{"compound": "Hg3Sb2Br2", "space_group": "P-1", "method": "r2SCAN+D3(BJ)", "remark": "doubtful: the gap is so narrow that the bands may be inverted", "average electron effective mass [m0]": 0.14}
{"compound": "CsZnInCl6", "space_group": "P312", "method": "mTASK", "average electron effective mass [m0]": 2.49}
{"compound": "ordered LiGaSe1.5Te0.5", "space_group": "C2", "method": "LDA", "average electron effective mass [m0]": 0.22}
{"compound": "Cd2GeO4", "space_group": "C2/m", "method": "r2SCAN", "average electron effective mass [m0]": 0.18, "lab value": "Cd2GeO4 (amorphous): electron mass 0.33 m_e"}
{"compound": "Ga2Se2S", "space_group": "Cm", "method": "rVV10", "average electron effective mass [m0]": 0.09}
{"compound": "CsAcO2", "space_group": "P63/mmc", "method": "MVS", "average electron effective mass [m0]": 0.56}
{"compound": "CuCoS2", "space_group": "P2_1/m", "method": "LDA+U", "remark": "doubtful: the gap is so narrow that the bands may be inverted", "average electron effective mass [m0]": 0.44}
{"compound": "YWN3", "space_group": "Pm", "method": "WC", "average electron effective mass [m0]": 0.33}
{"compound": "ordered K0.5Rb0.5NaSe", "space_group": "P4mm", "method": "r2SCAN", "average electron effective mass [m0]": 0.27}
{"compound": "YAlO2S", "space_group": "P4mm", "method": "LAK", "average electron effective mass [m0]": 0.53}
{"compound": "H2AlBr5", "space_group": "P1", "method": "rVV10", "average electron effective mass [m0]": 0.38}
{"compound": "ordered CsPbI2.5Br0.5", "space_group": "Amm2", "method": "PBEsol", "average electron effective mass [m0]": 0.17}
{"compound": "ordered Na1.5Li0.5O", "space_group": "P-4m2", "method": "r2SCAN", "average electron effective mass [m0]": 0.42}
{"compound": "HfGeO4", "space_group": "P2_12_12", "method": "MGGAC", "average electron effective mass [m0]": 0.47}
{"compound": "RbTlTeSe4", "space_group": "Cm", "method": "PBEsol", "average electron effective mass [m0]": 0.21}
{"compound": "In2TlAl2Sb5", "space_group": "Imm2", "method": "r2SCAN", "remark": "doubtful: the gap is so narrow that the bands may be inverted", "average electron effective mass [m0]": 0.02}
{"compound": "RbAgTe", "space_group": "P-6m2", "method": "MN15-L", "average electron effective mass [m0]": 0.09}
{"compound": "In6GaSbAs6", "space_group": "R3m", "method": "HSE06", "remark": "doubtful: the gap is so narrow that the bands may be inverted", "average electron effective mass [m0]": 0.02}
{"compound": "ordered Cd0.8Mg0.2S0.2Te0.8", "space_group": "R3m", "method": "PBEsol", "average electron effective mass [m0]": 0.09}
{"compound": "Ag2AlAsS4", "space_group": "P1", "method": "PBEsol", "average electron effective mass [m0]": 0.46}
{"compound": "GeSi9", "space_group": "I-4", "method": "GFN1-xTB (tight binding)", "remark": "doubtful", "average electron effective mass [m0]": 0.37}
{"compound": "Na3LiH4Te4", "space_group": "P1", "method": "EV93", "average electron effective mass [m0]": 0.65}
{"compound": "Pb3CdSSe3", "space_group": "Imm2", "method": "rVV10", "remark": "doubtful", "average electron effective mass [m0]": 0.22}
{"compound": "SrCa2N2", "space_group": "P-3m1", "method": "GLLB-SC", "average electron effective mass [m0]": 0.30}
{"compound": "BiNO2F6", "space_group": "Cmmm", "method": "r2SCAN+D3(BJ)", "average electron effective mass [m0]": 0.98}
{"compound": "KHBr2", "space_group": "R-3m", "method": "rSCAN", "average electron effective mass [m0]": 0.44}
{"compound": "BeMg4Se3Te2", "space_group": "Imm2", "method": "HSE06", "average electron effective mass [m0]": 0.22}
{"compound": "InGaSc4N6", "space_group": "Cm", "method": "PBEsol", "average electron effective mass [m0]": 0.61}
{"compound": "ordered Mg0.5Cd0.25Zn0.25S", "space_group": "R3m", "method": "r2SCAN", "average electron effective mass [m0]": 0.30}
{"compound": "LiScSTe", "space_group": "P3m1", "method": "r2SCAN", "average electron effective mass [m0]": 1.38}
{"compound": "Cu2HgGeSSe3", "space_group": "Cm", "method": "HSE06", "average electron effective mass [m0]": 0.08}
{"compound": "Zn2OS", "space_group": "I-42d", "method": "LDA", "average electron effective mass [m0]": 0.14}